Simulation summary

According to SevenNet-l3i5 (machine-learned potential), a neutral gallium vacancy (next to 2 Cu and 3 Ga) in SrCuGa6 [P4/mmm, no. 123] (supercell size: 32 atoms, reference: pure elements) has a formation energy of 0.7 eV.
At the SevenNet-0 (machine-learned potential) level, a neutral Ca vacancy in KCaBr3 [R-3] (30-atom cell, from the pure elements) shows a formation energy of 6.4 eV.
At the PET-OMat-S (machine-learned potential) level, a neutral sulfur vacancy (next to 3 Mg and 1 Zn) in MgCd2ZnS4 [R3m, no. 160] (supercell size: 32 atoms, reference: pure elements) shows a formation energy of 4.0 eV.
At the r2SCAN+D4 level, a neutral cadmium vacancy in Mg2CdZn5O8 [P3m1, no. 156] (supercell size: 64 atoms, reference: pure elements) (remark: doubtful: a reported test of magnetic order or of stability may not show what is said of it) shows a formation energy of 4.5 eV.
At the r2SCAN+SOC level, a neutral iridium vacancy in Ti2IrGe2 [P4/mnc, no. 128] (supercell size: 40 atoms, reference: pure elements) shows a formation energy of 2.0 eV.
At the HSE06 level, a neutral phosphorus vacancy (site 4 of 4) in Ga6P4AsSb [Pm, no. 6] (supercell size: 24 atoms, reference: pure elements) (remark: doubtful: it includes the strain energy of another functional's geometry) shows a formation energy of 3.6 eV.
According to TPSS, a neutral hafnium vacancy (site 1 of 3) in Hf3Zr4CN6 [P1, no. 1] (supercell size: 28 atoms, reference: pure elements) (remark: doubtful: it includes the strain energy of another functional's geometry) has a formation energy of 3.1 eV.
At the PBEsol level, a neutral manganese-on-nitrogen antisite in Mn6N [C2/m, no. 12] (in the manganese-rich limit, using a cell of 28 atoms) shows a formation energy of 2.8 eV.